Calculated properties

clean (100) surface of silicon with p(2×2) ordering of buckled dimers, surface Si atom (bonded to 3 Si, and to F of the adsorbate; 0.3 Å below the adsorbate-free surface's top heavy atom; one of 2 alike) beside reacted octafluorocyclobutane (split into C4F6 (with no bond to the surface) and 2 × F (on Si)), θ = 0.85 nm⁻² by PBEsol ΔSCF on r2SCAN+rVV10 geometries (remark: its lab check passed, but had no case like this; other products may be lower) -> binding energy Eb of the silicon 2p3/2 level with respect to the vacuum level of the surface without adsorbates (calibrated to one measured line) 105.24 eV, Si 2p3/2 relative binding energy (substrate line set to zero) 0.90 eV
α-cristobalite SiO₂(101) surface with 4.9 single silanol groups per nm², Si atom (in a molecule with no bond to the surface; bonded to N and 3 C; one of 2 alike) of intact adsorbed SiMe3(NHSiMe3), θ = 0.61 nm⁻² by HSE06 ΔSCF on r2SCAN+rVV10 geometries (remark: its lab check passed, but had no case like this) -> binding energy Eb of the silicon 2p3/2 level with respect to the vacuum level of the surface without adsorbates (calibrated to one measured line) 105.99 eV, Si 2p3/2 relative binding energy (substrate line set to zero) -2.70 eV